PbGa2CdAs4 (space group I-42m, tetragonal) | LAK (remark: doubtful: it includes the strain energy of another functional's geometry) | formation energy -0.24 eV per atom